Calculated properties

We ran HSE06 ΔSCF on r2SCAN geometries on an O atom (of a hydroxyl; neighbours Ga at 1.86 Å (which has 4 O), Zn at 1.95 Å (2 O); H at 0.993 Å; 0.99 Å from the defect) at interstitial H (charge -1; as a hydroxyl; nearest metals Ga at 2.4 Å, Zn at 2.5 Å, Ga at 2.5 Å, Zn at 2.7 Å and Zn at 2.8 Å) in amorphous InGaZnO4 (cooled at 3 K/ps) (remark: a learned potential made the glass; it may ionize in a larger cell; metals trap two of the electrons, and in HSE06 such forms are almost never as stable as charge +1; includes a lasting rearrangement of the glass; without the cell's charged background, about 0.2 eV higher per unit of positive charge) and found that its O 1s core-level binding energy shift relative to the O average in the defect-free film is 0.59 eV.

We ran LDA on Pca2₁ Hf0.5Zr0.5O2 with 6.25% Ge on the cation sites ((111) film at -2% biaxial strain, one quasi-random Hf15Zr15Ge2O64 cell, uniform polarization reversal through the tetragonal structure) (remark: not checked against measurements; the tetragonal structure is distorted) and found that its ferroelectric switching energy barrier is 22.1 meV per formula unit, its energy of the switched state relative to the initial state, with the dopant sites unchanged is -2.5 meV per formula unit and its P_s along c (ΔP/2) is 52.6 μC cm⁻².

We ran ωB97M-V/SMD//B3LYP-D4 on the aqueous cleavage of the Si-O bond of SiF3-OSO2OH (a cluster model of SiO2 in sulfuric acid) by HF (3 further explicit waters, etchant at 1 mol/L, an alternative to the lowest path found, associative path) (remark: this method missed its lab check) and found that its Gibbs free energy barrier at 25 °C (largest rise from the reactants or any preceding minimum) is 19.3 kJ mol⁻¹.

When the reaction O-H* + AlCl3 → O-AlCl2* + HCl (first ligand exchange) on Ge(100)-(2×1) with one OH and one H per dimer, all OH on the same side of the dimer row (1.28 nm² cell) is calculated with transition-state theory on RPBE//r2SCAN+rVV10 (remark: r2SCAN+rVV10 missed its lab check on barriers; the products lie above the transition state), the log10 k_ads→TS (k in s⁻¹) at 100 °C is 0.1, the log10 k_ads→TS (k in s⁻¹) at 200 °C is 2.7, the log10 k_ads→TS (k in s⁻¹) at 300 °C is 4.4 and the log10 k_ads→TS (k in s⁻¹) at 400 °C is 5.6.

We ran transition-state theory with Eckart tunneling on PBE0-D3(BJ)//ωB97X-D3(BJ) on the gas-phase silylation TiBr4 + Si2H6 → Ti(SiH3)Br3 + SiH3Br (remark: not checked against measurements) and found that its decadic logarithm of the reaction rate constant in cm³ per molecule per second at 100 °C in the high-pressure limit is -35.4, its decadic logarithm of the reaction rate constant in cm³ per molecule per second at 200 °C in the high-pressure limit is -30.9, its decadic logarithm of the reaction rate constant in cm³ per molecule per second at 300 °C in the high-pressure limit is -27.9 and its decadic logarithm of the reaction rate constant in cm³ per molecule per second at 400 °C in the high-pressure limit is -25.8.

When a freestanding 1.12-nm-thick (10-10)-oriented thin film of MoP [No. 187] (8 atomic layers, unlike faces with the top one P-terminated, with 9.7 Cl atoms/nm² adsorbed in an ordered layer on the top face) is calculated with r2SCAN, the relaxed interlayer spacing d_1,2 (layers numbered from the top) is 1.072 Å, the relaxed interlayer spacing d_2,3 (layers numbered from the top) is 1.837 Å and the relaxed interlayer spacing d_3,4 (layers numbered from the top) is 0.910 Å.

When GeNb3S6 [P63/mcm] (r2SCAN structure) is calculated with LAK, the v_F (Fermi-surface average) is 3.86 ×10⁵ m/s.

We ran CCSD(T)//ωB97X-D3(BJ) on the gas-phase ion-pair formation e⁻ + SiH2(NCO) → SiH(NCO)⁺ + H⁻ + e⁻ (remark: not checked against measurements) and found that its reaction threshold energy from thermochemistry at 0 K is 10.63 eV.

When the tantalum interstitial in GaP is calculated with r2SCAN (remark: the spin is unsure; a lower state may be missing; this charge state isn't settled), the local magnetic moment on the Ta atom in charge state +4, within its PAW sphere is 0.39 μB, the local magnetic moment on the Ta atom in charge state +2, within its PAW sphere is 1.39 μB, the local magnetic moment on the Ta atom in charge state +1, within its PAW sphere is 0.90 μB and the local magnetic moment on the Ta atom in charge state 0, within its PAW sphere is 0.46 μB.

When the Ag + OH dissociation channel of the isolated Ag(OH) molecule is calculated with PBE0-D3(BJ)//ωB97X-D3(BJ) (remark: not checked against measurements), the energy required to break the bond at T = 0 K is 2.19 eV.

We ran transition-state theory with Eckart tunneling on PW6B95-D3(BJ)//ωB97X-D3(BJ) on the gas-phase addition MoOF4 + HCl → Mo(OH)ClF4 (remark: not checked against measurements; may be far slower at low pressure) and found that its decadic logarithm of the reaction rate constant in cm³ per molecule per second at 100 °C in the high-pressure limit is -28.1, its decadic logarithm of the reaction rate constant in cm³ per molecule per second at 200 °C in the high-pressure limit is -25.0, its decadic logarithm of the reaction rate constant in cm³ per molecule per second at 300 °C in the high-pressure limit is -22.9 and its decadic logarithm of the reaction rate constant in cm³ per molecule per second at 400 °C in the high-pressure limit is -21.4.

When aqueous-phase scission by HF of the In–O linkage in the [In(OH)3–OSi(OH)3]⁻ cluster representing a silicate of indium (3 further explicit waters, etchant at 1 mol/L, a path on which the metal first binds the new group) is calculated with ωB97M-V/SMD//B3LYP-D4 (remark: this method missed its lab check; the metal has fewer neighbors than in many solids, so may react far more easily than its film; the metal may hold too few waters; ωB97M-V's barriers on metals are below measured ones; forms with a further bridge, which can be much lower, were left out), the Gibbs free energy barrier at 25 °C (largest rise from the reactants or any preceding minimum) is 40.0 kJ mol⁻¹ and the common logarithm of the transition-state theory (TST) rate per bond per second in 1 molar etchant at 25 °C is 5.8.